crystal, space group, case, theory, density of states within about 0.2 eV of the Fermi level [states/eV per atom]
Hf5CN4(110) surface, "C2/m, #12", 12.1 Å film, GGA-PBEsol, 0.305
C14 Laves phase KAg2(10-10) surface, -, 9.9 Å film, r2SCAN+D3(BJ)-ATM, 0.329
Ag8Zn2Ga, -, "(001) film, about 12 Å thick (on the ordered crystal's own axes), with Au for the outermost Ag", GGA-PBEsol, 0.352
LaY3In2(110) surface, "Pmc21, #26", 9.3 Å film, HSE, 0.530